First-principles data

[optB88-vdW//rev-vdW-DF2] SiIN(C(CH3)(NCH3))(CH3)(ads) → SiN(C(CH3)(NCH3))(CH3)(ads) + I(ads) on ScSi(010) with Sc/Si termination (axes c < a < b) (remark: the same calculation in rev-vdW-DF2 missed its lab check): transition-state energy relative to the adsorbed reactant = 0.00 eV
[DFT-HSE06] θ-Al2O3, Ru(i) migration, path: the lowest for long-range travel along one line, charge +1 (remark: the supercell may bias an open shell's anisotropy; a doubtful electronic state; not checked against measurements): lowest principal value of the migration dipole tensor, P_saddle − ⟨P_ground⟩ with the ground state averaged over its orientations (positive when it dilates the lattice) = 0.5 eV, second-largest eigenvalue of the migration dipole tensor P_sad − ⟨P_gs⟩, ground state averaged over its orientations, positive sign for dilation = 3.3 eV, maximum eigenvalue of the elastic dipole difference P_saddle − ⟨P_gs⟩, with ⟨ ⟩ the average over orientations (positive = expansive) = 5.1 eV
[ωB97M-V//ωB97X-D3(BJ)] gaseous CoCp(SMe2), name: (cyclopentadienyl)(dimethyl sulfide)cobalt (remark: not checked against measurements): vertical IP = 5.93 eV, adiabatic ionization energy (AIE) = 5.86 eV
[PBEsol on HSE06 geometries] baddeleyite-type HfO2, Rh(Hf) center, charge +2, spin 3/2, about C1 symmetry, nucleus: O with 3 Hf at 2.05 to 2.12 Å, 5.18 Å from the atom with the most spin (remark: a lower, rearranged state exists; the sign means little, as η is near 1): ¹⁷O nuclear quadrupole coupling e²Qq/h = -0.82 MHz